First-principles data

triclinic CuAgAl₂S₂Te₂ (P1) by DFT-HSE06 → average distance from Ag to its 4 nearest neighbors 2.666 angstrom